Compound; Case; Functional; Remark; Result
gaseous ZrI3; name: zirconium triiodide; CCSD(T)//ωB97X-D3(BJ); "not checked against measurements; a ground state's spin is unsure; probably a little low, as the bonds to iodine come out too short"; anion vertical detachment energy 1.83 eV
gaseous MoCl2(CO)3; name: tricarbonyldichloromolybdenum; PBE0-D3(BJ)//ωB97X-D3(BJ); not checked against measurements; anion vertical detachment energy 3.92 eV
gaseous HfCl(OEt); name: chloro(ethoxo)hafnium; CCSD(T)//ωB97X-D3(BJ); not checked against measurements; anion vertical detachment energy 0.80 eV
gaseous V(SiH3)3; name: tris(silyl)vanadium; ωB97M-V//ωB97X-D3(BJ); "not checked against measurements; spin-contaminated"; anion vertical detachment energy 3.39 eV
gaseous RuOI; name: iodooxoruthenium; B2GP-PLYP-D3(BJ)//ωB97X-D3(BJ); "not checked against measurements; spin-contaminated; an electronic state is unsure; probably a little low, as the bonds to iodine come out too short"; anion vertical detachment energy 3.66 eV
gaseous BCl(PH3); name: chloro(phosphine)boron; CCSD(T)//ωB97X-D3(BJ); not checked against measurements; anion vertical detachment energy (the anion is rearranged) 0.77 eV
gaseous C2N2; name: cyanogen; CCSD(T)//ωB97X-D3(BJ); not checked against measurements; anion vertical detachment energy 0.44 eV
gaseous ReH2; name: rhenium dihydride; ωB97M-V//ωB97X-D3(BJ); not checked against measurements; anion vertical detachment energy 1.60 eV